CH2CC* + O* → CHCC* + OH* on Ru(0001) was studied in r²SCAN+rVV10//rev-vdW-DF2 (remark: not checked against measurements), where its Δ_rE for separately adsorbed species equals 0.72 eV.
The reaction O-SiH(NMe2)2* + H2O → O-SiH(NMe2)(OH)* + HNMe2 (co-reactant's ligand exchange; following O-H* + SiH(NMe2)3 → O-SiH(NMe2)2* + HNMe2; the grafted Si is bonded to one O of the surface) on α-cristobalite SiO2(101) surface with a single-silanol density of 4.9 nm⁻² (in-plane supercell area 1.63 nm²) was studied in ωB97M-V//r²SCAN+rVV10 with a CCSD(T) cluster correction (remark: not checked against measurements; other bonds change too; the by-product is still bonded), where its energy of the adsorbed products relative to the separated reactants, before desorption equals -0.34 eV and its desorption energy of the gas-phase product equals -0.04 eV.
the reaction Al(CH3)2F* → Al(CH3)F* + CH3* on Al-terminated Al3Ta(110) was studied in rev-vdW-DF2 (remark: this method puts whole depositions too far uphill), where its Δ_rE for separately adsorbed species equals 0.26 eV.
CH3C* dissociation into CH3* and C* on the Al/Rh-terminated RhAl(110) surface was studied in rev-vdW-DF2 (remark: not checked against measurements), where its Δ_rE for separately adsorbed species equals 1.19 eV.
Within HSE06-D3(BJ)//r²SCAN+rVV10, the reaction AlMe3 → AlMe2* + Me* (AlMe3 = trimethylaluminium) at a full inhibitor layer of aniline (bound by aniline + OH* → C6H6N* + H2O; 4.5 per nm²) on amorphous Al2O3 surface with an OH density of 7.2 nm⁻² (in-plane cell area 1.11 nm²) (remark: not checked against measurements; in the adsorbed product the ligand only bridges to the surface; one patch of a glass that a learned potential made; the slab has a lower form) is found to have a reaction energy from the separated reactants to the adsorbed products of 1.37 eV.
Within rev-vdW-DF2, the reaction Ta(NH3)I* → TaI* + NH3* on N-terminated ε-TaN(10-11) (remark: this method puts whole depositions too far uphill) is found to have a Δ_rE for separately adsorbed species of -0.27 eV.
Within r²SCAN+rVV10, the reaction Zr(NMe2)4 → Zr(NMe2)3* + NMe2* (Zr(NMe2)4 = tetrakis(dimethylamido)zirconium) at a full inhibitor layer of acetylacetone (enol) (bound by Hacac → C5H7O2* + ½ H2; 2.7 per nm²) on clean W(110) (in-plane cell area 1.48 nm²) (remark: not checked against measurements; the inhibitors move aside, over an unknown barrier) is found to have a reaction energy from the separated reactants to the adsorbed products of 1.08 eV.
Within r²SCAN+rVV10//rev-vdW-DF2, the reaction Mo((CH3)3CN)* → Mo(CH3C(CH2)(CH3)N)* + H* on Mo(110) (remark: this method puts whole depositions too far uphill; a bond is so stretched that an adsorbate may be little more than its pieces; a ligand is bound by another atom than usual) is found to have a Δ_rE for separately adsorbed species of -0.27 eV.
Within ωB97M-V//r²SCAN+rVV10, the reaction MoO2Br2 → MoO2Br* + Br* on a-MoO3 surface (4.1 OH nm⁻²) representing the native oxide of molybdenum (in-plane cell area 1.46 nm²) (remark: not checked against measurements; one patch of a glass that a learned potential made) is found to have a reaction energy from the separated reactants to the adsorbed products of -0.39 eV.
Within optB88-vdW//rev-vdW-DF2, the elementary step HCN* + * → CH* + N* on Ni(111) (remark: not checked against measurements) is found to have a Δ_rE for separately adsorbed species of 0.04 eV.
the reaction CuCl* + B* → Cu* + BCl* on Cu(111) was studied in rev-vdW-DF2 (remark: this method puts whole depositions too far uphill), where its Δ_rE for separately adsorbed species equals -0.99 eV.
Within r²SCAN+rVV10, the etch step *ReCl4 + *Cl → ReCl5(g) (the Re is an adatom, and takes Cl from the terrace) on Cl-covered Re(0001) (3.8 Cl atoms per nm² on the terrace) (1.05 nm² slab cell) (remark: not checked against measurements) is found to have a ΔE to the adsorbed final state, prior to desorption of 0.51 eV.
OH* → H* + O* on N/Ti-terminated TiN(100) was studied in optB88-vdW//rev-vdW-DF2 (remark: not checked against measurements), where its Δ_rE for separately adsorbed species equals 0.42 eV.
cleavage of chlorine from surface-bound SiCl2I2, with SiClI2 and Cl both staying adsorbed, on tetragonal MoSi2(112) terminated by silicon was studied in r²SCAN+rVV10//rev-vdW-DF2 (remark: not checked against measurements; an adsorbate has partly split), where its Δ_rE for separately adsorbed species equals -1.54 eV.
The reaction SiCl2(g) → SiCl2* (addition to dangling bonds; the Si atom bridges the two sites) at neighbouring atoms of two dimers in one row (bare Ge and bare Ge) on bare silicon (001) wafer surface, 2×1 reconstructed (in-plane supercell area 2.36 nm²) was studied in r²SCAN+rVV10 (remark: not checked against measurements; a state with two lone dangling bonds may have a lower, spin-polarized form), where its reaction energy ΔE, separated reactants → product equals -2.39 eV.
the elementary step CH3CHO* + * → CH3CO* + H* on Rh(111) was studied in optB88-vdW//rev-vdW-DF2 (remark: not checked against measurements), where its Δ_rE for separately adsorbed species equals -0.59 eV.
the decomposition of adsorbed SiCl2 to adsorbed SiCl and adsorbed Cl on silicon-terminated CoSi2(111) with 16.1 preadsorbed silicon atoms per square nanometer (slab cell with a surface area of 1.12 nm²) was studied in RPBE//rev-vdW-DF2 (remark: not checked against measurements), where its Δ_rE for separately adsorbed species equals -0.29 eV.
The reaction [C4H10O3Si]H* + HfCl4 → [C4H10O3Si]HfCl3* + HCl at a full inhibitor layer of butyltrihydroxysilane (bound by Si(nBu)(OH)3 + NH2* → SiC4H11O3* + NH3; 3.4 per nm²), less one molecule per cell, on a-Si3N4 with 4.3 NH2/nm² and 4.3 NH/nm² (in-plane cell area 1.16 nm²) was studied in rev-vdW-DF2//r²SCAN+rVV10 (remark: not checked against measurements; its edge-sharing tetrahedra may be unusually reactive; one patch of a glass that a learned potential made; the reference layer relaxed to a lower form; the slab has a lower form), where its reaction energy from the separated reactants to the adsorbed products equals -0.75 eV and its reaction energy to the fully separated products, referenced to the separated reactants equals -0.42 eV.
Ir(CH2CHCH2)3* + O* → Ir(CH2CHCH2)2(CH2CCH2)* + OH* on Ir(211) was studied in rev-vdW-DF2 (remark: this method puts whole depositions too far uphill), where its Δ_rE for separately adsorbed species equals -0.57 eV.
Within r²SCAN+rVV10//rev-vdW-DF2, the reaction (CH3)3CNH2* → (CH3)3CNH* + H* on Si-terminated tetragonal WSi2(112) (remark: not checked against measurements) is found to have a Δ_rE for separately adsorbed species of -0.47 eV.
the surface reaction AlH(CH3)2Cl(ads) + NiCl(ads) → AlH(CH3)Cl(ads) + Ni(CH3)Cl(ads) on Al/Ni-terminated NiAl(110) was studied in r²SCAN+rVV10//rev-vdW-DF2 (remark: this method puts whole depositions too far uphill), where its Δ_rE for separately adsorbed species equals -1.27 eV.
The ligand transfer F* + Al(CH3)3 → CH3* + AlF(CH3)2, which hands CH3 to a top Ga atom (originally bonded to 3 F and 2 O) on fluorinated β-Ga2O3(010), with 11.6 F per nm² (1.37 nm² cell) was studied in HSE06-D3(BJ)//r²SCAN+rVV10 (remark: not checked against measurements; the surface is metastable, as it has a lower form), where its energy of the separated products relative to the separated reactants equals -1.35 eV, its ΔE from separated reactants to adsorbed products, prior to desorption equals -2.89 eV and its desorption energy of the volatile product equals 1.54 eV.
Within optB88-vdW//rev-vdW-DF2, the reaction Al(hfac)(CH3)* → Al(CH3)* + hfac* on Al-terminated θ-CuAl2(001) (hfac: hexafluoroacetylacetonate) (remark: this method puts whole depositions too far uphill; the surface itself rearranges) is found to have a Δ_rE for separately adsorbed species of 0.50 eV.
Within rev-vdW-DF2//r²SCAN+rVV10, the etch step (*Si)3SiF + Cl(g) → (*Si)2SiClF + *Si• (Cl• breaking the Si-Si back bond) on Si(111) whose top-layer Si atoms each carry one F (1.15 nm² slab cell) (remark: not checked against measurements; without the halogen atom's spin-orbit coupling) is found to have a ΔE_rxn (separated reactants → product) of -1.55 eV and a minimum ΔE_rxn over the sites sampled (separated reactants → product) of -1.65 eV.
C2H5* + O* → CH3CH* + OH* on Pt(111) was studied in RPBE//rev-vdW-DF2 (remark: not checked against measurements), where its Δ_rE for separately adsorbed species equals 0.08 eV.
Within RPBE//rev-vdW-DF2, the reaction Al(C2H5)2(acac)* → Al(C2H5)(acac)* + C2H5* on Al/Ir-terminated IrAl(110) (acac: acetylacetonate) (remark: this method puts whole depositions too far uphill; a bond is so stretched that an adsorbate may be little more than its pieces) is found to have a Δ_rE for separately adsorbed species of -1.07 eV.
Within r²SCAN+rVV10//rev-vdW-DF2, Cl atom transfer from adsorbed MoCl4 to the Si-terminated Mo3Si(110) surface, leaving MoCl3* (remark: this method puts whole depositions too far uphill) is found to have a Δ_rE for separately adsorbed species of -0.47 eV.
The reaction O-[C4H12NSi]* + Zr(NMe2)4 → O-Zr(NMe2)3* + [C4H12NSi]NMe2* (Zr(NMe2)4 = tetrakis(dimethylamido)zirconium) at a full inhibitor layer of bis(dimethylamino)dimethylsilane (bound by SiMe2(NMe2)2 + H* → SiC4H12N* + C2H7N; 2.3 per nm²), less one molecule per cell, on hydroxylated m-ZrO2(-111) with 4.5 bridging OH/nm² (in-plane cell area 1.33 nm²) was studied in ωB97M-V//r²SCAN+rVV10 (remark: not checked against measurements; other bonds change too), where its reaction energy from the separated reactants to the adsorbed products equals 0.22 eV.
Within optB88-vdW//rev-vdW-DF2, the reaction HF* → F* + H* on Si-terminated IrSi(011) (axes b < a < c) (remark: not checked against measurements) is found to have a Δ_rE for separately adsorbed species of -1.64 eV.
Within rev-vdW-DF2, the reaction AlHCl* → AlH* + Cl* on Al/Sc-terminated Al3Sc(111) (remark: this method puts whole depositions too far uphill) is found to have a Δ_rE for separately adsorbed species of 0.06 eV.